At the PET-OMat-S (machine-learned potential) level, Bi₂Ga₂Hf₃Ni₄Zr in C2 shows a volume of 18.7 Å³ per atom.
At the HISS level, a neutral Nb-site vacancy (site 7 of 7) in Nb₁₃W₃ in Amm2 (32-atom cell) shows a near-Fermi-level density of states (DOS, window half-width ≈ 0.4 eV) of 0.909 states/eV per atom.
At the HISS level, a neutral Zn antisite on the Al site (13-fold site) in Al₆RhZn₂ in P31m (27-atom cell) shows a near-Fermi-level density of states (DOS, window half-width ≈ 0.4 eV) of 0.283 states/eV per atom.
According to LDA, CoGa₂HfIr₂Ti₂ in P4̄m2 has a calculated E_g of 0.00 eV.
According to rVV10, delafossite PdCoO2 in R-3m has a near-Fermi-level density of states (DOS, window half-width ≈ 0.4 eV) of 0.255 states/eV per atom.
At the r2SCAN level, CoCu₃Ni₆Ru₅ in P31m shows a near-Fermi-level density of states (DOS, window half-width ≈ 0.4 eV) of 1.004 states/eV per atom, a spin polarization ratio near the Fermi energy of -18.51 % and a highest spin moment of any atom of 1.645 Bohr magnetons.
At the r²SCAN+rVV10 level, a neutral Mn-site vacancy in Hf₃MnN in Cmcm (30-atom cell, from the pure elements) (remark: doubtful: a missing or small moment may come from starting with too little spin, or none) shows a ΔE_f of 1.01 eV.
According to BEEF-vdW, Zr6N in P-31m has a formation energy of -0.50 eV/atom.
At the N12 level, a neutral W antisite on the Ir site in IrNb₆W in Amm2 (32-atom cell, from the pure elements) (remark: doubtful: it includes the strain energy of another functional's geometry) shows a ΔE_f of 1.37 eV.
According to LDA, a neutral K-site vacancy in K₂PdF₄ (potassium tetrafluoropalladate(II)) in P4/mmm (28-atom cell, from the pure elements) (remark: doubtful: it includes the strain energy of another functional's geometry) has a ΔE_f of 4.91 eV.
According to PBEsol, the (110) surface of TiFeCoSn in F-43m (4.2 Å film) has a net spin moment of 0.07 Bohr magnetons per atom.
According to PET-OMAD-S (machine-learned potential), Ir₆Nb₇ in R3̄m has a formation energy of -0.47 eV/atom.